First-principles data

We ran r2SCAN+D3(BJ) on a sheet of Sb6SeTe8 (C2/m) (1 layer) and found that its ionization energy is 5.1 eV.

We ran HSE06 on the monoclinic Na2UO3(0 1 0) surface (C2/m, #12) (10.2 Å thick film) and found that its ionization energy is 2.6 eV.

When the rhombohedral Ba2PI(11-20) surface (R-3m, #166) (9.4 Å thick film) is calculated with GGA-PBEsol, the ionization energy is 3.1 eV.

We ran r²SCAN on the triclinic copper tungstate(1 0 0) surface (P-1, #2) (4.6 Å thick film) (remark: not the ground state) and found that its ionization energy is 6.0 eV.

We ran rev-vdW-DF2 on the orthorhombic SnSeTe(0 1 0) surface (Pnma, #62) (6.0 Å thick film) and found that its ionization energy is 5.2 eV.

When the (110) surface of PbO2 (I4/m) (15.9 Å film) is calculated with rSCAN, the ionization energy is 8.1 eV.

We ran rev-vdW-DF2 on a sheet of SrGe2I6 (C2/m) (2 layers) and found that its ionization energy is 6.3 eV.

We ran rVV10 on a two-dimensional (2D) nanosheet of hexagonal Te2Se (P6_3mc, #186) (number of layers: 1) (remark: doubtful) and found that its ionization energy is 5.9 eV.

We ran HSE06 on the triclinic BaIrO5(0 1 0) surface (P-1, #2) (11.6 Å thick film) and found that its ionization energy is 5.6 eV.

When the orthorhombic Gd2ZrO5(0 0 1) surface (Cmcm, #63) (5.4 Å thick film) is calculated with r²SCAN, the ionization energy is 4.1 eV.

We ran BLYP on the (111) surface of CdO (Pm-3n) (7.2 Å film) and found that its ionization energy is 5.6 eV.

We ran r²SCAN on the (010) surface of Ti2GeO6 (C2/c) (12.3 Å film) and found that its ionization energy is 6.8 eV.

We ran v2-sregTM on the monoclinic BaSnCuSe3(0 1 0) surface (P2_1/m, #11) (8.3 Å thick film) and found that its ionization energy is 4.1 eV.

When a two-dimensional (2D) nanosheet of monoclinic Sn3Se3S (P2_1/m, #11) (number of layers: 1) is calculated with LDA, the ionization energy is 5.1 eV.

We ran HSE06+D3(BJ) on a two-dimensional (2D) nanosheet of monoclinic HfZrTi2Se8 (C2/m, #12) (number of layers: 1) (remark: doubtful: this k-mesh is coarse for a metal) and found that its ionization energy is 5.8 eV.

We ran HISS on the rhombohedral CsPbAs(0 1 0) surface (R3m, #160) (10.9 Å thick film) and found that its ionization energy is 3.3 eV.